reaction of Ti(OH)Br3 with H2O to form Ti(OH)2Br2 and HBr in the gas phase by transition-state theory with Eckart tunneling on PBE0-D3(BJ)//ωB97X-D3(BJ) (remark: the same calculation in ωB97M-V missed its lab check on rates) → log10 of the rate constant in cm³ molecule⁻¹ s⁻¹ (100 °C, high-pressure limit) -18.3, log10 of the rate constant in cm³ molecule⁻¹ s⁻¹ (200 °C, high-pressure limit) -17.3, log10 of the rate constant in cm³ molecule⁻¹ s⁻¹ (300 °C, high-pressure limit) -16.6, log10 of the rate constant in cm³ molecule⁻¹ s⁻¹ (400 °C, high-pressure limit) -16.1
ordered Hf0.5Zr0.5O2 in Pc, yttrium-aluminum pair (Y(Hf)–Al(Zr)), polar orthorhombic phase, Hf and Zr in alternate (001) planes, charge -1, spin 1/2, about C1 symmetry, nucleus: Y with 7 O at 2.14 to 2.43 Å, part of the defect, 2.43 Å from the atom with the most spin by HSE06 (remark: this charge is never the stable one; the isotropic part lacks core polarization) → principal ⁸⁹Y hyperfine value (smallest in size) 0.16 MHz, principal ⁸⁹Y hyperfine value (middle in size) 1.59 MHz, principal ⁸⁹Y hyperfine value (largest in size) 1.71 MHz
dissociation of adsorbed Mo(OH)Cl4 into adsorbed MoCl4 and OH on the Si-terminated Mo5Si3(110) surface by rev-vdW-DF2 → Mo-O distance in the transition state (breaking bond) 2.83 Å, magnitude of the transition state's imaginary frequency (rigid slab) 136 cm-1, net Bader charge on the adsorbate in the transition state -1.95 e, zero-point correction to the forward barrier -0.04 eV
interstitial H in amorphous In2O3 (in cells of 150 atoms), In–H–In bridge in charge state -1, bonds of 1.75 and 2.03 Å, min. H···O separation 2.42 Å by r2SCAN (remark: a learned potential made the glass; this method's wavenumbers just missed their lab check) → highest harmonic wavenumber of H 1683 cm-1, Bader charge of H -0.38 e
ZB AlN containing 16.7% lithium and 16.7% phosphorus (cation basis), cell and ions relaxed to zero stress, single Al32Li8P8N48 SQS cell by r²SCAN+rVV10 → effective coordination number of Al 3.7, mean bond length of Al 1.866 Å, effective coordination number of P 3.7, mean bond length of P 1.667 Å, effective coordination number of Li 3.6, mean bond length of Li 1.971 Å
third transition state, OH⁻(aq) cleavage of Si-Si in SiH(SiH3)2-SiH3 (cluster model of Si), 4 further explicit waters, etchant at 1 mol/L, associative path; at this point: H transfer by B3LYP-D4/C-PCM → Si-Si distance (bond to the leaving group) 4.062 Å, magnitude of the imaginary frequency 812 cm-1
indium monophosphide (InP), phosphorus-magnesium pair (P(In)–Mg(In)), global-minimum configuration found for each charge state by HSE06 → relaxation volume (charge 0) -14.1 Å³, slope of the formation energy with tensile biaxial strain in the (001) plane (charge 0, minimum over orientations) 47 meV/%, slope of the formation energy with tensile biaxial strain in the (001) plane (charge 0, maximum over orientations) 65 meV/%, slope of the formation energy with tensile strain under uniaxial stress along [110] (charge 0, minimum over orientations) -4 meV/%, slope of the formation energy with tensile strain under uniaxial stress along [110] (charge 0, maximum over orientations) 61 meV/%
C-for-O substitution with H introduced near the bixbyite In2O3(001)/amorphous Al2O3 heterointerface, at a depth of 0.4 Å in amorphous Al2O3 from interface 1 by r2SCAN (remark: one site in one model; a metastable level in HSE06; the same calculation in HSE06 missed its lab check) → transition level above valence band of bixbyite In2O3 (+1/0) 1.22 eV, transition level above valence band of bixbyite In2O3 (0/-1) 1.60 eV
amorphous InGaZnO_x (In/Ga/Zn molar ratio 10/1/1), 11 non-hydroxyl O atoms (those within 4 Å of the defect) at interstitial H (charge -1; as a hydroxyl; nearest metals In at 2.6 Å, In at 2.6 Å, In at 2.7 Å, In at 2.8 Å and In at 3.1 Å) by r2SCAN (remark: not checked against measurements; a learned potential made the glass; it may ionize in a larger cell; metals trap two of the electrons, and in HSE06 such forms are almost never as stable as charge +1; without the cell's charged background, about 0.2 eV higher per unit of positive charge) → mean initial-state O 1s binding-energy shift (relative to the same atoms without the defect) 0.09 eV
N adatom on Ru(0001) already carrying 5.9 Cl atoms/nm², in-plane cell area 1.02 nm² by rev-vdW-DF2 → shortest bond from adsorbate N to surface Ru 1.87 Å
reaction HCl* → Cl* + H* on Ni-terminated δ-Ni2Si(100) (axes b < a < c) precovered with 5.7 Cl per nm², in-plane cell area 1.05 nm² by rev-vdW-DF2 → Cl-H distance in the transition state (breaking bond) 1.56 Å, magnitude of the transition state's imaginary frequency (rigid slab) 486 cm-1, net Bader charge on the adsorbate in the transition state -0.20 e, zero-point correction to the forward barrier -0.10 eV
pristine Ir(111), Ta atom (bonded to 5 F, and to Ir of the surface) of intact adsorbed TaF5, coverage 0.98 × 10¹⁴ cm⁻² by r²SCAN ΔSCF on r²SCAN+rVV10 geometries (remark: its lab check passed, but had no case like this; its calibration, in a metal, may not carry over; less sure for a transition metal in a compound) → core-level Ta 4f7/2 binding energy (from the Fermi level, calibrated to one measured line) 26.13 eV
AlCl3I on Al/Cu-terminated θ-CuAl2(101) by rev-vdW-DF2 (remark: this method missed its lab check; some starts fell apart, so it may be short-lived) → formation energy (against Al(s), HCl(g), HI(g) and H2(g)) -5.63 eV
entrance-channel complex of the gas-phase Nb(CH3)3Cl2 + HCOOH → Nb(HCOO)(CH3)3Cl + HCl protolysis, total electron spin 0 by ωB97X-D3(BJ) → Nb-Cl distance (bond that the reaction breaks) 2.40 Å, Nb-Cl Mayer bond order (bond that the reaction breaks) 0.94, H-O distance (bond that the reaction breaks) 0.99 Å, H-O Mayer bond order (bond that the reaction breaks) 0.89, Nb-O distance (bond that the reaction forms) 2.57 Å, Nb-O Mayer bond order (bond that the reaction forms) 0.18
amorphous Ga-Zn oxide (Ga:Zn = 5:1), Ga atom (bonded to 4 O; 3.05 Å from the defect) at interstitial H (charge -1; as H on metal; nearest metals Ga at 1.6 Å, Zn at 2.0 Å, Ga at 3.1 Å, Zn at 3.1 Å and Zn at 3.2 Å) by HSE06 on r²SCAN geometries (remark: such values missed their lab check; a learned potential made the glass; usually not the lowest form at this charge; includes a lasting rearrangement of the glass) → quadrupole coupling C_Q of ⁷¹Ga -10.8 MHz
aluminium nitride (AlN), vacancy-carbon pair (V(Al)–C(N)), μ_tot(q = +2) = 0 μB, μ_tot(q = +1) = 1 μB by HISS (remark: it has rearranged away from the named sites; the same atoms are lower as another defect; one charge is never the lowest (negative U); an unsure charge correction) → mass-weighted displacement ΔQ between the charge states (+2/+1) 1.39 amu^½ Å, largest displacement of an atom between the charge states (+2/+1) 0.25 Å